compound & symmetry & case & functional & remark & result \\
\hline
TaN(001)–amorphous HfO2–TaN(001) junction with O added at an areal density of 4.8 nm⁻² & - & O vacancy (3.8 Å into the amorphous HfO2 from the electrode's outer plane; nearest its centre are O at 1.8 Å, O at 1.9 Å and O at 2.0 Å) in a stack & PBEsol on r2SCAN geometries & atoms' shifts narrowly missed their lab check; one small model of the interface; the stack has a lower, rebuilt form & initial-state shift in the 1s binding energy of one oxygen atom caused by the defect centered 1.8 Å away 0.51 eV; initial-state shift in the 1s binding energy of one oxygen atom caused by the defect centered 1.9 Å away 0.42 eV; initial-state shift in the 1s binding energy of one oxygen atom caused by the defect centered 2.0 Å away 0.38 eV; defect-induced Hf 4f XPS binding energy shift in the initial-state approximation, averaged over 2 atoms located 2.0 Å from the center of the defect 0.17 eV; initial-state shift in the 4f binding energy of one hafnium atom caused by the defect centered 2.2 Å away 0.04 eV; initial-state shift in the 1s binding energy of one oxygen atom caused by the defect centered 2.5 Å away 0.31 eV \\
the gas-phase dissociative ionization e⁻ + SiH(NH2)2 → SiH(NH2)⁺ + NH2 + 2 e⁻ & - & - & PBE0-D3(BJ)//ωB97X-D3(BJ) & not checked against measurements & minimum energy thermochemically required for the reaction at 0 K 11.20 eV \\
amorphous Ga-Zn-O with Ga:Zn = 1:5 & - & O atom (bonded to 4 Zn; 2.94 Å from the defect) at an O vacancy holding one H (charge +1; as H on metal; the missing O was bonded to 4 Zn; nearest metals Zn at 1.7 Å, Zn at 2.1 Å, Zn at 2.7 Å, Zn at 2.7 Å and Ga at 3.2 Å) & HSE06 on r2SCAN geometries & such values missed their lab check; a learned potential made the glass & ¹⁷O quadrupole coupling constant (C_Q) 2.10 MHz \\
rutile-structured SnO2(110) after surface fluorination to 9.3 F/nm² & - & reaction Sn* + 4 F* + 3 HCl(g) → Sn vacancy + SnFCl3(g) + 3 HF(g) at a top Sn atom (originally bonded to 5 O and 1 F), 1.29 nm² cell & rev-vdW-DF2//r2SCAN+rVV10 & r2SCAN+rVV10 missed its lab check on which materials etch; sensitive to the slab's thickness & ΔE_rxn per atom removed (overall reaction) 3.55 eV \\
the Si vacancy on Hf/Si-terminated CuAl2-type Hf2Si(211) & - & ideal cut, lowest-energy termination & PBEsol & not checked against measurements; this ideal face wouldn't be stable in equilibrium & E_form^eff (T = 300 °C, vs. bulk crystal at exact stoichiometry) 0.82 eV \\
gas-phase reaction TaCl4(acac) → TaCl4 + acac & - & acac: acetylacetonato & a collision-limit estimate on r2SCAN-D4//PBE0-D3(BJ) & not checked against measurements & log10(k∞,max/s⁻¹) at 200 °C -24.4; log10(k∞,max/s⁻¹) at 300 °C -16.5; log10(k∞,max/s⁻¹) at 400 °C -10.9 \\
neutral B atom interacting with a neutral Ni atom in vacuum & - & lowest electronic state found, spin-unrestricted & scalar-relativistic r2SCAN & - & ⟨S^2⟩ at 0.8 Å separation 0.76; ⟨S^2⟩ at 0.9 Å separation 0.76; ⟨S^2⟩ at 1 Å separation 0.76; ⟨S^2⟩ at 1.1 Å separation 0.76; ⟨S^2⟩ at 1.2 Å separation 0.76; ⟨S^2⟩ at 1.3 Å separation 0.76 \\
gold & Fm-3m, no. 225 & palladium on the gold sublattice at the γus configuration for (111) slip by 1/6[11-2] & PBEsol on r2SCAN geometries & not checked against measurements & segregation energy at the site closest to the fault plane (negative = bound) 0.079 eV; segregation energy at the lowest-energy site near the fault (negative = bound) 0.008 eV \\
a-InGaZnO4 obtained at a quenching rate of 3 K ps⁻¹ & - & O atom (bonded to 1 In and 2 Ga; 3.72 Å from the defect) at interstitial H (charge -1; as a hydroxyl; nearest metals In at 2.5 Å, Zn at 2.6 Å, In at 2.6 Å, Ga at 2.8 Å and Zn at 2.8 Å) & r²SCAN & not checked against measurements; a learned potential made the glass; it may ionize in a larger cell; metals trap two of the electrons, and in HSE06 such forms are almost never as stable as charge +1; without the cell's charged background, about 0.2 eV higher per unit of positive charge; with the core hole its sign may differ & initial-state O 1s core-level shift (CLS) from the mean O binding energy in the defect-free film 0.29 eV; initial-state oxygen 1s core-electron binding energy minus that of the same atom without the defect 0.24 eV \\
atomic H adsorbed on the clean IrO2(110) surface & - & coverage 0.83 per nm² & RPBE & the same calculation in r2SCAN+rVV10 missed its lab check; the thin slab distorts & adsorption energy, negative when adsorption is favourable -3.48 eV; binding energy relative to ½ H2 (negative = more stable than ½ H2) -1.19 eV \\
surface step cyclo[CH2CH2CH2CH2CH2CH]* → cyclo[CH2CH2CH2CH2CHCH]* + H* on the Ru/Si-terminated CsCl-type RuSi(110) surface & - & - & harmonic transition-state theory on rev-vdW-DF2 & this method missed its lab check on barriers & log10 k_fwd (s⁻¹) at 200 °C 5.3; log10 k_fwd (s⁻¹) at 300 °C 6.8; log10 k_fwd (s⁻¹) at 400 °C 7.8; log10 of the backward rate constant in site⁻¹ s⁻¹ at 300 °C and unit coverages 5.5 \\
t-HfO2:Y (P42/nmc) with 6.25% Y on the cation sublattice and 1.56% charge-compensating V_O on the O sublattice & - & clamped to the polar phase's (111) plane at 0% biaxial strain, in its own lowest orientation, one quasi-random Hf30Y2O63 cell & r2SCAN+rVV10 & this method missed its lab check; the tetragonal cell is distorted, and is tetragonal only on average & mean static relative permittivity at constant strain 45.5; static εzz at fixed strain, z along the film normal and the fourfold axis at about 55° to z 38.4; smallest principal value of εr^S (static) 19.3; ε2^S (static, ε1^S ≤ ε2^S ≤ ε3^S, principal values) 42.5; greatest principal value of the static relative permittivity tensor at zero strain change 74.9 \\
missing oxygen atom in amorphous In-Ga-Zn oxide with In, Ga and Zn in the atomic ratio 1:3:6 & - & 154-atom sample no. 3, Fermi level at the conduction band minimum, against ½O2 & HISS & a learned potential made the glass; not checked against measurements; the highest saddle's energy is only estimated & formation plus migration energy for long-range diffusion, from the lowest-energy site, charge state +2 5.57 eV \\
2 ML of pseudomorphic Cu on Co(0001) & - & - & RPBE & the added element's arrangement is assumed & εd − EF of surface-layer Cu -2.49 eV \\
trimethylaluminum, Al(CH3)3, on Si(111) with a single Cl atop each top-layer Si & - & coverage 0.87 per nm², intact & RPBE-D3//r2SCAN+rVV10 & not checked against measurements; counts from the monomer, though the vapour can be largely dimers; at best metastable, as a reacted form is lower in r2SCAN+rVV10 & adsorption energy, negative when adsorption is favourable -0.34 eV \\
gas-phase ion-pair formation e⁻ + CF3COF → CF3⁺ + FCO⁻ (much stretched) + e⁻ & - & parent molecule: trifluoroacetyl fluoride & CCSD(T)//ωB97X-D3(BJ) & not checked against measurements & minimum energy thermochemically required for the reaction at 0 K 10.52 eV \\